DFT results

| formula | symmetry | case | theory | energy relative to the unstrained cell [meV/atom] | mean in-plane stress, positive in tension [GPa] |
|---|---|---|---|---|---|
| Sc₂GaN₃ | Immm, #71 | (001) in-plane biaxial strain of +1.2% | r²SCAN | 4.452 | 5.640 |